Simulation summary

Crystal, Space group, System, experimental value, Functional, Result
CaLaYZn, I4/mmm, -, -, PBEsol, density ρ 4.589 g/cm³; mean NN distance 3.226 angstrom; lattice parameter a 5.207 angstrom; c lattice constant 17.79 angstrom; mean distance between the yttrium site and the 5 closest atoms 3.097 angstrom
KAg₂RhF₆, R-3, -, -, r²SCAN, density ρ 5.051 g/cm³; mean NN distance 2.115 angstrom; lattice parameter a 6.153 angstrom; c lattice constant 14.19 angstrom; mean distance between the potassium site and the 6 closest atoms 2.578 angstrom
CoPd2In2, P3m1, -, -, PBEsol, density ρ 9.606 g/cm³; mean NN distance 2.607 angstrom; lattice parameter a 4.314 angstrom; c lattice constant 5.379 angstrom; Pd-site bond distance averaged over the first neighbor shell 2.760 angstrom
Ca₄Au₄AsP₃, Imm2, -, -, PBEsol, density ρ 7.484 g/cm³; mean NN distance 2.668 angstrom; lattice parameter a 4.275 angstrom; b-axis length 15.67 angstrom; c lattice constant 7.393 angstrom; avg. distance from As to its 3 NNs 2.527 angstrom
ReWS₂Se₂, Cm, -, -, r²SCAN+rVV10, density ρ 8.514 g/cm³; mean NN distance 2.422 angstrom; lattice parameter a 12.96 angstrom; b-axis length 3.209 angstrom; c lattice constant 5.603 angstrom; β (conventional cell) 97.39 degrees
ScZr₃N₄, Pm-3m, -, -, PBEsol, density ρ 6.691 g/cm³; mean NN distance 2.265 angstrom; lattice parameter a 4.530 angstrom; mean distance between the zirconium site and the 6 closest atoms 2.265 angstrom
hexagonal La₂O₃, -, -, "density = 6500 kg/m³, a = 3.938, c = 6.136 Å (P-3m1, 298 K)", HSE06, density ρ 6.625 g/cm³; mean NN distance 2.430 angstrom; lattice parameter a 3.919 angstrom; c lattice constant 6.139 angstrom; avg. distance from La to its 6 NNs 2.494 angstrom
NaAgGe2H6, Pm, -, -, r²SCAN, density ρ 3.278 g/cm³; mean NN distance 1.720 angstrom; lattice parameter a 4.639 angstrom; b-axis length 4.927 angstrom; c lattice constant 6.256 angstrom; β (conventional cell) 91.49 degrees
MnHfBr₆, R-3, -, -, r²SCAN, density ρ 5.117 g/cm³; mean NN distance 2.625 angstrom; lattice parameter a 6.650 angstrom; c lattice constant 18.12 angstrom; mean distance between the hafnium site and the 6 closest atoms 2.616 angstrom
4H-Au, P6₃/mmc, initialized in the P63/mmc phase, "Au (fcc, Fm-3m): density = 19.29 g/cm³ (293 K)", r²SCAN, density ρ 18.62 g/cm³; mean NN distance 2.888 angstrom; lattice parameter a 2.888 angstrom; c lattice constant 9.722 angstrom; shortest distance between gold and a neighbouring atom 2.888 angstrom
In2Ga2SbAs3, P3m1, -, -, r²SCAN, density ρ 5.470 g/cm³; mean NN distance 2.534 angstrom; lattice parameter a 4.236 angstrom; c lattice constant 13.98 angstrom; mean distance between the antimony site and the 4 closest atoms 2.673 angstrom
Ni₃Al₂Bi, P-6m2, -, -, r²SCAN, density ρ 7.792 g/cm³; mean NN distance 2.495 angstrom; lattice parameter a 5.049 angstrom; c lattice constant 4.238 angstrom; mean distance between the aluminum site and the 6 closest atoms 2.534 angstrom
MgPtPdSn, Pmmm, -, -, r²SCAN, density ρ 10.97 g/cm³; mean NN distance 2.800 angstrom; lattice parameter a 3.487 angstrom; b-axis length 4.383 angstrom; c lattice constant 4.403 angstrom; mean distance between the tin site and the 12 closest atoms 2.905 angstrom
Ga₃PN₂, Cmc2₁, -, -, HSE06, density ρ 5.355 g/cm³; mean NN distance 2.031 angstrom; lattice parameter a 10.23 angstrom; b-axis length 5.873 angstrom; c lattice constant 5.535 angstrom; mean distance between the phosphorus site and the 4 closest atoms 2.330 angstrom
LaRu₂Zn₃, P6/mmm, -, -, r²SCAN, density ρ 8.685 g/cm³; mean NN distance 2.690 angstrom; lattice parameter a 5.276 angstrom; c lattice constant 4.261 angstrom; mean distance between the ruthenium site and the 6 closest atoms 2.619 angstrom
InGa₂AlAs₂P₂, P2, -, -, r²SCAN, density ρ 4.482 g/cm³; mean NN distance 2.427 angstrom; lattice parameter a 5.667 angstrom; b-axis length 5.671 angstrom; c lattice constant 5.685 angstrom; β (conventional cell) 90.16 degrees
Hf2Zr3Cu, P4/mmm, -, -, r²SCAN, density ρ 9.151 g/cm³; mean NN distance 3.001 angstrom; lattice parameter a 3.180 angstrom; c lattice constant 12.45 angstrom; mean distance between the copper site and the 12 closest atoms 2.964 angstrom
Ta₂Mn₂Ir₃Rh, Fmmm, -, -, PBEsol, density ρ 16.99 g/cm³; mean NN distance 2.695 angstrom; lattice parameter a 7.498 angstrom; b-axis length 7.746 angstrom; c lattice constant 7.748 angstrom; avg. distance from Ir to its 12 NNs 2.710 angstrom
CuAg2C3N3S3, Cm, -, -, HSE06, density ρ 2.914 g/cm³; mean NN distance 1.525 angstrom; lattice parameter a 7.260 angstrom; b-axis length 12.56 angstrom; c lattice constant 6.115 angstrom; β (conventional cell) 112.0 degrees
InGaAlN₃, Cm, -, -, r²SCAN, density ρ 5.719 g/cm³; mean NN distance 1.941 angstrom; lattice parameter a 10.84 angstrom; b-axis length 3.246 angstrom; c lattice constant 4.626 angstrom; β (conventional cell) 115.3 degrees
ZrRhPt, P6₃/mmc, -, -, r²SCAN, density ρ 13.04 g/cm³; mean NN distance 2.673 angstrom; lattice parameter a 4.549 angstrom; c lattice constant 5.530 angstrom; mean distance between the zirconium site and the 11 closest atoms 2.838 angstrom
K₃Y₂LuTe₆, C2/m, -, -, r²SCAN, density ρ 4.846 g/cm³; mean NN distance 3.177 angstrom; lattice parameter a 7.737 angstrom; b-axis length 13.40 angstrom; c lattice constant 8.566 angstrom; β (conventional cell) 107.5 degrees
In₃Al₄P₄Bi₃, R3m, -, -, r²SCAN, density ρ 5.148 g/cm³; mean NN distance 2.551 angstrom; lattice parameter a 3.819 angstrom; c lattice constant 92.19 angstrom; mean distance between the bismuth site and the 4 closest atoms 3.276 angstrom
In2CS, P-4m2, -, -, r²SCAN, density ρ 5.469 g/cm³; mean NN distance 2.300 angstrom; lattice parameter a 3.830 angstrom; c lattice constant 5.664 angstrom; mean distance between the indium site and the 2 closest atoms 2.204 angstrom
BaCaBeSb₂, Cmc2₁, -, -, r²SCAN, density ρ 4.737 g/cm³; mean NN distance 2.914 angstrom; lattice parameter a 4.555 angstrom; b-axis length 17.98 angstrom; c lattice constant 7.361 angstrom; mean distance between the beryllium site and the 4 closest atoms 2.680 angstrom
LiMgAlO₃, Imm2, -, -, r²SCAN, density ρ 3.561 g/cm³; mean NN distance 1.955 angstrom; lattice parameter a 2.843 angstrom; b-axis length 3.973 angstrom; c lattice constant 8.772 angstrom; mean distance between the aluminum site and the 6 closest atoms 1.944 angstrom
Y4SeS3Cl4, Fmm2, -, -, HSE06+D3, density ρ 3.361 g/cm³; mean NN distance 2.682 angstrom; lattice parameter a 8.005 angstrom; b-axis length 10.81 angstrom; c lattice constant 15.36 angstrom; avg. distance from S to its 4 NNs 2.731 angstrom
NiS₂, Pnnm, -, "NiS2 (pyrite, Pa-3): density = 4.46 g/cm³", r²SCAN, density ρ 4.555 g/cm³; mean NN distance 2.159 angstrom; lattice parameter a 4.579 angstrom; b-axis length 5.576 angstrom; c lattice constant 3.507 angstrom; mean distance between the sulfur site and the 4 closest atoms 2.281 angstrom
SnReS₄, R3m, -, -, r²SCAN+D3(BJ), density ρ 5.943 g/cm³; mean NN distance 2.487 angstrom; lattice parameter a 3.416 angstrom; c lattice constant 35.92 angstrom; mean distance between the rhenium site and the 6 closest atoms 2.419 angstrom
CsKS, P4/nmm, -, -, PBEsol, density ρ 3.255 g/cm³; mean NN distance 3.204 angstrom; lattice parameter a 5.042 angstrom; c lattice constant 8.190 angstrom; mean distance between the potassium site and the 4 closest atoms 3.124 angstrom
Sc₆InBi₂S₃, C2/m, -, -, r²SCAN, density ρ 5.788 g/cm³; mean NN distance 2.686 angstrom; lattice parameter a 6.451 angstrom; b-axis length 11.17 angstrom; c lattice constant 7.472 angstrom; β (conventional cell) 106.7 degrees
Ge₃Si₅C₈, P3m1, -, -, r²SCAN, density ρ 4.321 g/cm³; mean NN distance 1.899 angstrom; lattice parameter a 3.134 angstrom; c lattice constant 20.53 angstrom; mean distance between the germanium site and the 4 closest atoms 1.951 angstrom